α-Al (100)/NaCl-type HoS (100)
functional: r2SCAN+rVV10
separation work: 1.35 J m⁻²
shortest interfacial contact distance: 3.02 angstrom
contact potential difference: 1.88 eV

Bi (0001)/X2 oxyorthosilicate-structured Y2SiO5 (001)
functional: r2SCAN+rVV10
remark: this method failed a lab check: a work of adhesion's change between two substrates
ideal work of separation (W_sep): 0.43 J m⁻²
Wad (capped at 2γ_metal): 0.43 J m⁻²
contact angle (CA): 67 degrees